DFT results

tetragonal AlCuAg2 [P4/mmm] was studied in DFT-HSE06 (remark: doubtful: it relaxed to a cell whose proportions differ from the given one's by over 8%), where its volume per atom equals 15.5 Å³ per atom. Within DFT-PBEsol, cubic PtFeMnTi [F-43m] (+0.75% biaxial strain in the (001) plane) is found to have a volume per atom of 13.5 Å³ per atom.